First-principles data

Formula; Case; Method; Remark; Solute segregation energy, referenced to a substitutional site in bulk Mo (negative values favour segregation) [eV]
P solute atom at the Σ9 (221) symmetric tilt grain boundary about the [1-10] axis in body-centred cubic Mo; Mo-site substitution at the site of greatest compression, GB area per solute 0.89 nm²; DFT (r2SCAN); this method missed its lab check; -2.27